{"formula": "SrPdSn₄", "sg": "Cmcm, no. 63", "xc": "r2SCAN meta-GGA", "ħω_p [eV]": 4.52, "r.m.s. Fermi speed [×10⁵ m/s]": 6.41, "ρ0 × λ [×10⁻¹⁶ Ω m²]": 16.8, "minimum plasma energy ħω_p [eV]": 4.21, "largest principal plasma frequency [eV]": 4.68, "resistivity–mean free path product along the best axis [×10⁻¹⁶ Ω m²]": 15.5}
{"formula": "AcMnOTe₂", "sg": "C2/m, no. 12", "xc": "r2SCAN meta-GGA", "μ_0M_s [T]": 0.39, "spin polarization at the Fermi level [%]": 69}
{"formula": "BaZnAl₂", "sg": "R3̄m, no. 166", "xc": "r2SCAN meta-GGA", "unscreened plasma energy of the conduction electrons [eV]": 4.24, "minimum unscreened plasma energy over polarizations [eV]": 3.48, "lowest-energy plasmon [eV]": 10.37, "solar-weighted absorptance of an optically thick sample [%]": 47, "luminous transmittance of a 10 nm thick film [%]": 27, "energy width ΔE of the hyperbolic window [eV]": 0.00}
{"formula": "ScHf₃Co₄", "sg": "Pmmm, no. 47", "xc": "r2SCAN meta-GGA", "scandium 3d occupation number per atom": 1.9, "barycentre of the filled part of the Sc 3d band referenced to the Fermi energy [eV]": -2.05, "hafnium 5d occupation number per atom": 3.2, "barycentre of the filled part of the Hf 5d band referenced to the Fermi energy [eV]": -2.53, "cobalt 3d occupation number per atom": 7.8, "barycentre of the filled part of the Co 3d band referenced to the Fermi energy [eV]": -2.29}
{"formula": "Sc₆SnP₂S₃", "sg": "C2/m, no. 12", "xc": "r2SCAN meta-GGA", "remark": "metallic, and in good metals electrons carry most of the heat", "Pugh ratio (K/G)": 1.58, "speed of longitudinal sound waves [km/s]": 6.54, "shear-wave speed cs [km/s]": 3.83, "mean sound velocity vm [km/s]": 4.25, "Debye temperature TD [K]": 471, "κ_min [W/(m·K)]": 1.1}
{"formula": "Mg₃Ti₂Al₁₈", "sg": "Fd3̄m, no. 227", "xc": "r2SCAN meta-GGA", "B0 [GPa]": 87}
{"formula": "Ba₂Ni₂Rh", "sg": "R3̄m, no. 166", "xc": "r2SCAN+rVV10", "elastic stiffness constant C11 [GPa]": 114, "elastic stiffness constant C12 [GPa]": 46.1, "elastic stiffness constant C13 [GPa]": 3.9, "elastic stiffness constant C33 [GPa]": 38.5, "elastic stiffness constant C44 [GPa]": 0.9, "elastic stiffness constant C14 [GPa]": 0.0}
{"formula": "MnCoGe4", "sg": "I4/m", "xc": "r2SCAN meta-GGA", "manganese 3d occupation number per atom": 5.7, "barycentre of the filled part of the Mn 3d band referenced to the Fermi energy [eV]": -3.02, "cobalt 3d occupation number per atom": 7.9, "barycentre of the filled part of the Co 3d band referenced to the Fermi energy [eV]": -2.42, "germanium 4s occupation number per atom": 1.5, "barycentre of the filled part of the Ge 4s band referenced to the Fermi energy [eV]": -8.69}